First-principles data

parallel-stacked MoSi2N4 bilayer on the sliding path from AbBcBbA BcCaCcB to AbBcBbA CaAbAaC stacking, at -2% biaxial strain, sites lettered from the bottom, anions in capitals
functional: DFT-LDA
remark: not checked against measurements
shear domain wall energy (Frenkel-Kontorova model): 1.327 eV/nm
FK-model line energy of a tensile stacking boundary: 2.292 eV/nm
tensile domain wall width (Frenkel-Kontorova model): 15.04 nm